Computed values

Task: estimate the r²SCAN+rVV10 result for Bi$_{6}$AuAg (R$\bar{3}$).
Answer: closest Au–Bi contact distance 2.89 angstrom and closest Ag–Bi contact distance 2.92 angstrom

Q: What does r²SCAN+U give for NiCuF$_{4}$ (Cmmm)?
A: The closest Cu–F contact distance is 1.90 angstrom and the closest Ni–F contact distance is 1.96 angstrom.